DFT results

compound, system, theory, remark, result
initially bare (110)-oriented rutile GeO2 after replacement of 1.9 × 10¹⁴ O atoms/cm² with 2 Cl per atom removed, "removal of one surface atom as GeCl4(g), 1.07 nm² cell", r2SCAN+rVV10, not checked against measurements; an upper bound; sensitive to the slab's thickness, "removal energy (at the easiest site found, with any ligands taken from the surface) 3.43 eV"
In in place of one Sc atom 4.8 Å below the Sc-terminated ScSi(010) surface, axes c < a < b, BEEF-vdW on rescaled rev-vdW-DF2 geometries, the same calculation in rev-vdW-DF2 missed its lab check on pure metals, "substitution energy (In taken from gaseous InH3 minus 3/2 H2, Sc returned to solid Sc) 0.85 eV"